DFT (r2SCAN) gives rhombohedral Zr8O3N2 (R-3m, no. 166) a phonon-limited resistivity at 300 K along the best direction in r2SCAN of 88.55 μΩ cm, a ratio of the highest to the lowest resistivity by direction in r2SCAN of 1.60, a phonon-limited resistivity at 77 K by Ziman's formula in r2SCAN of 16.46 μΩ cm, a rise of the phonon-limited resistivity with temperature at 300 K of 0.386 % per K, a Drude lifetime of the electrons at 300 K in r2SCAN of 7.8 fs and a plasma energy in r2SCAN of 2.31 eV.
DFT (r2SCAN) gives rocksalt TiC a phonon-limited resistivity at 300 K along the best direction in r2SCAN of 11.70 μΩ cm, a ratio of the highest to the lowest resistivity by direction in r2SCAN of 1.00, a phonon-limited resistivity at 77 K by Ziman's formula in r2SCAN of 0.40 μΩ cm, a rise of the phonon-limited resistivity with temperature at 300 K in r2SCAN of 0.557 % per K, a Drude lifetime of the electrons at 300 K in r2SCAN of 28.7 fs and a plasma energy in r2SCAN of 3.82 eV.
DFT (r2SCAN) predicts that cubic Hf4BN3 (Pm-3m, no. 221) has a phonon-limited resistivity at 300 K along the best direction in r2SCAN of 20.97 μΩ cm, a ratio of the highest to the lowest resistivity by direction in r2SCAN of 1.00, a phonon-limited resistivity at 77 K by Ziman's formula in r2SCAN of 2.67 μΩ cm, a rise of the phonon-limited resistivity with temperature at 300 K in r2SCAN of 0.425 % per K, a Drude lifetime of the electrons at 300 K in r2SCAN of 7.1 fs and a plasma energy in r2SCAN of 5.75 eV.
DFT (r2SCAN) predicts that hexagonal Bi2ZnZr6 (P-62m, no. 189) has a phonon-limited resistivity at 300 K along the best direction in r2SCAN of 21.24 μΩ cm.
DFT (r2SCAN) predicts that Hf2CS MAX phase has a phonon-limited resistivity at 300 K along the best direction in r2SCAN of 11.81 μΩ cm.
DFT (r2SCAN) predicts that orthorhombic AlHf4C2 (Cmcm, no. 63) has a phonon-limited resistivity at 300 K along the best direction in r2SCAN of 20.33 μΩ cm.
DFT (r2SCAN) predicts that Y3Zr5O3N4 (R3m) has a phonon-limited resistivity at 300 K along the best direction in r2SCAN of 48.96 μΩ cm, a ratio of the highest to the lowest resistivity by direction in r2SCAN of 4.58, a phonon-limited resistivity at 77 K by Ziman's formula in r2SCAN of 7.39 μΩ cm, a rise of the phonon-limited resistivity with temperature at 300 K of 0.401 % per K, a Drude lifetime of the electrons at 300 K in r2SCAN of 6.1 fs and a plasma energy in r2SCAN of 3.48 eV.
DFT (r2SCAN) predicts that tetragonal SnPd6Hf (P4/mmm, no. 123) has a phonon-limited resistivity at 300 K along the best direction in r2SCAN of 15.13 μΩ cm.
DFT (r2SCAN) gives orthorhombic In2Sc (Cmmm, no. 65) a phonon-limited resistivity at 300 K along the best direction in r2SCAN of 13.80 μΩ cm.
DFT (r2SCAN) predicts that AlZr2N MAX phase has a phonon-limited resistivity at 300 K along the best direction in r2SCAN of 22.50 μΩ cm.
DFT (r2SCAN) gives Sc2NCl2 (P-3m1) a phonon-limited resistivity at 300 K along the best direction in r2SCAN of 26.76 μΩ cm.
DFT (r2SCAN) gives trigonal Al2WV3C2 (P3m1, no. 156) a phonon-limited resistivity at 300 K along the best direction in r2SCAN of 14.69 μΩ cm.
DFT (r2SCAN) predicts that orthorhombic ZnHf4N2 (Cmcm, no. 63) has a phonon-limited resistivity at 300 K along the best direction in r2SCAN of 18.12 μΩ cm.
DFT (r2SCAN) predicts that tetragonal SnLa4Te3 (I4/mmm, no. 139) has a phonon-limited resistivity at 300 K along the best direction in r2SCAN of 27.67 μΩ cm.
DFT (r2SCAN) predicts that orthorhombic RhScH3 (Cmcm, no. 63) has a phonon-limited resistivity at 300 K along the best direction in r2SCAN of 2.87 μΩ cm.
DFT (r2SCAN) gives monoclinic Sc3CO2 (C2/c, no. 15) a phonon-limited resistivity at 300 K along the best direction in r2SCAN of 12.56 μΩ cm, a ratio of the highest to the lowest resistivity by direction in r2SCAN of 1.11, a phonon-limited resistivity at 77 K by Ziman's formula in r2SCAN of 0.41 μΩ cm, a rise of the phonon-limited resistivity with temperature at 300 K in r2SCAN of 0.504 % per K, a Drude lifetime of the electrons at 300 K in r2SCAN of 16.8 fs and a plasma energy in r2SCAN of 4.72 eV.
DFT (r2SCAN) predicts that hexagonal ordered V2In0.5Al0.5C (P-6m2, no. 187) has a phonon-limited resistivity at 300 K along the best direction in r2SCAN of 20.09 μΩ cm.
DFT (r2SCAN) gives monoclinic V2Ti2C3 (C2/c, no. 15) a phonon-limited resistivity at 300 K along the best direction in r2SCAN of 32.95 μΩ cm, a ratio of the highest to the lowest resistivity by direction in r2SCAN of 1.22, a phonon-limited resistivity at 77 K by Ziman's formula in r2SCAN of 2.03 μΩ cm, a rise of the phonon-limited resistivity with temperature at 300 K in r2SCAN of 0.487 % per K, a Drude lifetime of the electrons at 300 K of 17.7 fs and a plasma energy in r2SCAN of 2.74 eV.
DFT (r2SCAN) predicts that RhPd3Sb8 (P2/m) has a phonon-limited resistivity at 300 K along the best direction in r2SCAN of 17.33 μΩ cm.
DFT (r2SCAN) gives orthorhombic Ta4SiC2 (Cmcm, no. 63) a phonon-limited resistivity at 300 K along the best direction in r2SCAN of 46.24 μΩ cm, a ratio of the highest to the lowest resistivity by direction in r2SCAN of 1.33, a phonon-limited resistivity at 77 K by Ziman's formula in r2SCAN of 8.57 μΩ cm, a rise of the phonon-limited resistivity with temperature at 300 K in r2SCAN of 0.388 % per K, a Drude lifetime of the electrons at 300 K in r2SCAN of 9.7 fs and a plasma energy in r2SCAN of 3.03 eV.
DFT (r2SCAN) predicts that orthorhombic Er2GeSi2 (Immm, no. 71) has a phonon-limited resistivity at 300 K along the best direction in r2SCAN of 17.18 μΩ cm.
DFT (r2SCAN) gives tetragonal CuZr4Ge (I422, no. 97) a phonon-limited resistivity at 300 K along the best direction in r2SCAN of 65.99 μΩ cm.
DFT (r2SCAN) predicts that TiNb4Mo3 (Pmmm) has a phonon-limited resistivity at 300 K along the best direction in r2SCAN of 14.19 μΩ cm, a ratio of the highest to the lowest resistivity by direction in r2SCAN of 1.90, a phonon-limited resistivity at 77 K by Ziman's formula in r2SCAN of 2.64 μΩ cm, a rise of the phonon-limited resistivity with temperature at 300 K in r2SCAN of 0.368 % per K, a Drude lifetime of the electrons at 300 K in r2SCAN of 7.2 fs and a plasma energy in r2SCAN of 5.99 eV.
DFT (r2SCAN) predicts that orthorhombic Sn5Cu6Ho3 (Immm, no. 71) has a phonon-limited resistivity at 300 K along the best direction in r2SCAN of 21.87 μΩ cm.
DFT (r2SCAN) predicts that hexagonal InPtHo (P-62m, no. 189) has a phonon-limited resistivity at 300 K along the best direction in r2SCAN of 24.87 μΩ cm.
DFT (r2SCAN) gives orthorhombic MoP2 (Cmc21, no. 36) a phonon-limited resistivity at 300 K along the best direction in r2SCAN of 29.07 μΩ cm, a ratio of the highest to the lowest resistivity by direction in r2SCAN of 1.84, a phonon-limited resistivity at 77 K by Ziman's formula in r2SCAN of 2.72 μΩ cm, a rise of the phonon-limited resistivity with temperature at 300 K in r2SCAN of 0.429 % per K, a Drude lifetime of the electrons at 300 K in r2SCAN of 28.0 fs and a plasma energy in r2SCAN of 2.09 eV.
DFT (r2SCAN) predicts that orthorhombic In3Pd4Ca2 (Cmce, no. 64) has a phonon-limited resistivity at 300 K along the best direction in r2SCAN of 20.27 μΩ cm.
DFT (r2SCAN) predicts that Sm2NiAs2 (P63/mmc) has a phonon-limited resistivity at 300 K along the best direction in r2SCAN of 48.42 μΩ cm.
DFT (r2SCAN) gives Hf4C3N (R-3m) a phonon-limited resistivity at 300 K along the best direction in r2SCAN of 11.28 μΩ cm, a ratio of the highest to the lowest resistivity by direction in r2SCAN of 1.91, a phonon-limited resistivity at 77 K by Ziman's formula in r2SCAN of 1.18 μΩ cm, a rise of the phonon-limited resistivity with temperature at 300 K in r2SCAN of 0.489 % per K, a Drude lifetime of the electrons at 300 K in r2SCAN of 16.5 fs and a plasma energy in r2SCAN of 4.70 eV.
DFT (r2SCAN) predicts that hexagonal AlTi2B2 (P-6m2, no. 187) has a phonon-limited resistivity at 300 K along the best direction in r2SCAN of 10.96 μΩ cm, a ratio of the highest to the lowest resistivity by direction in r2SCAN of 2.74, a phonon-limited resistivity at 77 K by Ziman's formula in r2SCAN of 0.81 μΩ cm, a rise of the phonon-limited resistivity with temperature at 300 K in r2SCAN of 0.439 % per K, a Drude lifetime of the electrons at 300 K in r2SCAN of 22.6 fs and a plasma energy in r2SCAN of 3.95 eV.
DFT (r2SCAN) gives orthorhombic ZnY4S2 (Cmcm, no. 63) a phonon-limited resistivity at 300 K along the best direction in r2SCAN of 61.43 μΩ cm, a ratio of the highest to the lowest resistivity by direction in r2SCAN of 2.80, a phonon-limited resistivity at 77 K by Ziman's formula in r2SCAN of 17.75 μΩ cm, a rise of the phonon-limited resistivity with temperature at 300 K in r2SCAN of 0.356 % per K, a Drude lifetime of the electrons at 300 K in r2SCAN of 8.0 fs and a plasma energy in r2SCAN of 2.48 eV.
DFT (r2SCAN) gives 1T-TiTe2 (P-3m1) a phonon-limited resistivity at 300 K along the best direction in r2SCAN of 62.58 μΩ cm, a ratio of the highest to the lowest resistivity by direction in r2SCAN of 7.56, a phonon-limited resistivity at 77 K by Ziman's formula in r2SCAN of 15.24 μΩ cm, a rise of the phonon-limited resistivity with temperature at 300 K in r2SCAN of 0.354 % per K, a Drude lifetime of the electrons at 300 K in r2SCAN of 9.8 fs and a plasma energy in r2SCAN of 2.38 eV.